Crystal & Symmetry & System & Functional & Remark & Result \\
\hline
Pd$_5$PtAl$_2$ & I4/mmm & - & DFT (PBEsol) & - & density of states N(E) averaged over approximately E$_F$ ± 0.4 eV 0.720 states/eV per atom; Voigt–Reuss–Hill shear modulus 69.50 GPa; Hill Young's modulus E$_H$ 187.1 GPa; maximum phonon frequency at Γ (simulation cell) 263.5 cm⁻¹; Poisson's ratio from the Hill-averaged bulk and shear moduli 0.346; polycrystalline P-wave velocity 5.098 km/s \\
barium disilicide & P6/mmm & neutral S$_\text{i}$ defect, simulation box of 36 atoms & DFT (PBEsol) & - & density of states N(E) averaged over approximately E$_F$ ± 0.4 eV 0.525 states/eV per atom \\
B2 IrAl & Pm$\bar{3}$m & Zn$_\text{Ir}$ defect, sublattice concentration 1/16 & MS0 & - & density of states N(E) averaged over approximately E$_F$ ± 0.4 eV 0.223 states/eV per atom \\
HfTa2Nb3N6 & P-6m2 & Ti substituting for Ta, 1 in 8 & r2SCAN meta-GGA & - & density of states N(E) averaged over approximately E$_F$ ± 0.4 eV 0.226 states/eV per atom \\
tetragonal Sr$_2$CoOsO$_6$ & - & - & DFT (PBEsol) & - & density of states N(E) averaged over approximately E$_F$ ± 0.4 eV 0.678 states/eV per atom; near-E$_F$ spin polarization 7.71 %; max. atomic spin moment m$_s$ 2.572 Bohr magnetons \\
Mg$_2$PdGa$_8$ & P4/mmm & neutral V$_\text{Ga}$ defect (site 3 of 3), simulation box of 33 atoms & r2SCAN meta-GGA & - & density of states N(E) averaged over approximately E$_F$ ± 0.4 eV 0.334 states/eV per atom \\
Ti$_5$Sn$_3$ & P6$_3$/mcm & - & DFT (PBEsol) & - & density of states N(E) averaged over approximately E$_F$ ± 0.4 eV 0.930 states/eV per atom \\
WCr$_4$Al & F$\bar{4}$3m & neutral V$_\text{W}$ defect, simulation box of 24 atoms & HISS & - & density of states N(E) averaged over approximately E$_F$ ± 0.4 eV 0.463 states/eV per atom \\
ordered AlP$_{0.5}$As$_{0.5}$ & R$\bar{3}$m & - & PBEsol+D3(BJ) & - & density of states N(E) averaged over approximately E$_F$ ± 0.4 eV 0.333 states/eV per atom \\
IrNiSi & F-43m & Ga substituting for Si, 1 in 8 & SOGGA & - & density of states N(E) averaged over approximately E$_F$ ± 0.4 eV 0.471 states/eV per atom \\
WC-type ruthenium monoboride & - & Bi$_\text{Ru}$ defect, sublattice concentration 1/18 & r2SCAN+SOC & - & density of states N(E) averaged over approximately E$_F$ ± 0.4 eV 0.306 states/eV per atom \\
Zr4Ru & P-1 & - & r2SCAN meta-GGA & - & density of states N(E) averaged over approximately E$_F$ ± 0.4 eV 1.012 states/eV per atom; Voigt–Reuss–Hill shear modulus 48.70 GPa; Hill Young's modulus E$_H$ 127.8 GPa; Poisson's ratio from the Hill-averaged bulk and shear moduli 0.312; polycrystalline P-wave velocity 4.883 km/s; v$_t$ (polycrystal) 2.553 km/s \\
Sc$_6$SbAs$_3$S$_2$ & P$\bar{1}$ & Ga$_\text{Sc}$ defect (next to 3 As, 2 S and 1 Sb), sublattice concentration 1/18 & DFT (PBEsol) & - & density of states N(E) averaged over approximately E$_F$ ± 0.4 eV 0.328 states/eV per atom \\
Ca$_2$IrRhZn$_4$ & Amm2 & - & r2SCAN meta-GGA & - & density of states N(E) averaged over approximately E$_F$ ± 0.4 eV 0.413 states/eV per atom \\
FeCd$_6$ & Cmcm & - & WC & - & density of states N(E) averaged over approximately E$_F$ ± 0.4 eV 0.615 states/eV per atom; near-E$_F$ spin polarization -50.29 %; max. atomic spin moment m$_s$ 2.292 Bohr magnetons \\
HfZr$_2$Se$_3$Te$_3$ & Cm & - & r2SCAN-L & - & density of states N(E) averaged over approximately E$_F$ ± 0.4 eV 0.208 states/eV per atom \\
Hf$_3$Si & I4/mmm & neutral V$_\text{Hf}$ defect (site 2 of 2), simulation box of 36 atoms & r2SCAN meta-GGA & - & density of states N(E) averaged over approximately E$_F$ ± 0.4 eV 0.764 states/eV per atom \\
ordered W$_{0.25}$Mo$_{0.75}$P$_{1.5}$As$_{0.5}$ & Cm & O$_\text{P}$ defect (site 2 of 6), sublattice concentration 1/18 & HSE06 hybrid DFT & - & density of states N(E) averaged over approximately E$_F$ ± 0.4 eV 0.130 states/eV per atom \\
HfZrVSe6 & R3 & - & DFT-LDA & - & density of states N(E) averaged over approximately E$_F$ ± 0.4 eV 0.474 states/eV per atom; near-E$_F$ spin polarization 65.73 %; max. atomic spin moment m$_s$ 1.175 Bohr magnetons \\
Sc3IrO & Cmcm & Se substituting for O, 1 in 6 & HSE06 hybrid DFT & - & density of states N(E) averaged over approximately E$_F$ ± 0.4 eV 0.492 states/eV per atom \\
Mg$_2$CrMn$_3$S$_8$ & R$\bar{3}$m & P$_\text{S}$ defect (next to 1 Mg and 3 Mn), sublattice concentration 1/16 & HSE06 hybrid DFT & - & density of states N(E) averaged over approximately E$_F$ ± 0.4 eV 0.219 states/eV per atom; near-E$_F$ spin polarization 99.99 %; total spin magnetic moment of the cell 29 Bohr magnetons; max. atomic spin moment m$_s$ 4.177 Bohr magnetons \\
Fe7Co5Pd2 & P4/mmm & Zn substituting for Fe (site 3 of 4), 14.3% Zn & DFT-LDA & doubtful & density of states N(E) averaged over approximately E$_F$ ± 0.4 eV 1.395 states/eV per atom; near-E$_F$ spin polarization -26.38 %; total spin magnetic moment of the cell 16.45 Bohr magnetons; max. atomic spin moment m$_s$ 2.771 Bohr magnetons \\
SrAuZnGa$_2$ & I$\bar{4}$m2 & neutral H$_\text{i}$ defect, simulation box of 25 atoms & r2SCAN meta-GGA & - & density of states N(E) averaged over approximately E$_F$ ± 0.4 eV 0.378 states/eV per atom \\
ordered Zr$_{0.25}$Ti$_{0.75}$Zn$_2$ & P3m1 & neutral V$_\text{Ti}$ defect (next to 4 Ti and 12 Zn), simulation box of 36 atoms & r2SCAN+D3(BJ)-ATM & - & density of states N(E) averaged over approximately E$_F$ ± 0.4 eV 0.469 states/eV per atom; near-E$_F$ spin polarization -3.35 %; total spin magnetic moment of the cell 13.84 Bohr magnetons; max. atomic spin moment m$_s$ 1.461 Bohr magnetons \\